{"formula": "amorphous SiO2 with 4.1 OH per 100 Å² of surface", "case": "HfCl4 adsorbed, 1.45 nm² cell, gas at 10 Pa", "xc": "transition-state theory on optB88-vdW//r²SCAN+rVV10", "remark": "not checked against measurements; one patch of a glass that a learned potential made; the slab has a lower form", "log10 of the equilibrium fractional coverage by the intact molecule, ignoring reactions (250 °C)": -2.1}